- chalcopyrite CuFeS₂(100) slab, slab: large: the study of adsorption in HSE06+D4 (starting from r²SCAN's structures) ΔE_H* (HSE06+D4) -0.97 eV
- Sc₃Ir₂Au₂ [I4/mmm]: DFT (r2SCAN) density 12.49 g/cc, E_compound − E_competing phases 66 meV/atom, energy of cohesion 5.69 eV/atom, Fermi-level density of states 0.35 per eV per atom
- LiFeVO₄ [P4₃22]: r²SCAN+U calculated band-gap energy 0.59 eV
- Sr₄Bi₃Mn₇AlO₂₄ [R3]: hybrid DFT (HSE06) magnetization M 0.08 μB per atom
- CeAl₂N₃ [Cmc2₁]: DFT (r2SCAN) enthalpy of formation -1.55 eV/atom
- Zr₃Se [P4₂/n]: DFT (r2SCAN) elongation of the equilibrium morphology 1, flatness of the crystal's equilibrium form 1.02, percentage of total facet area from the dominant form in the equilibrium morphology 25 %, surface energy weighted by Wulff facet area fractions 1.49 J/m^2, formation energy of a 5-nanometer particle -0.548 eV/atom, equilibrium morphology sphericity 0.96
- K₂Mg₂Te₃ [Cmme], lithium atom occupying a magnesium lattice site (Li_Mg): the study of a defect (r²SCAN, against HSE06's band edges, with one trapped carrier's self-interaction removed) defect formation energy at mid-gap under the most favorable growth conditions -0.07 eV
- Si₃₄B₂C₃₅O [Pmm2]: DFT (r2SCAN) enthalpy of formation -0.32 eV/atom
- MgSnAs₂ [P4̄m2]: r²SCANh calculated band-gap energy 0.78 eV
- Heusler LiPd₂Si: DFT (r2SCAN) density 7.99 g/cc, E_compound − E_competing phases -28 meV/atom, energy of cohesion 4.29 eV/atom, Fermi-level density of states 0.38 per eV per atom
- ZrNiSi [Pnma]: DFT (r2SCAN) enthalpy of formation -0.94 eV/atom
- ZnAl₂P₂S [Pmn2₁], start: r²SCAN: GW (G₀W₀@r²SCAN) calculated band-gap energy 3.00 eV